Computed values

diamond cubic Si (Fd-3m), Al on Si's site next to Te on Si's site, charge +1, atom: Te with 3 Si at 2.60 Å and 1 Al at 2.69 Å, part of the defect
functional: HSE06 ΔSCF on r²SCAN geometries
remark: such values missed their lab check, which had only other elements; one k-point can split like atoms by about 0.3 eV
core-level Te 3d binding-energy shift (relative to Te on Si's site at charge +2): -0.57 eV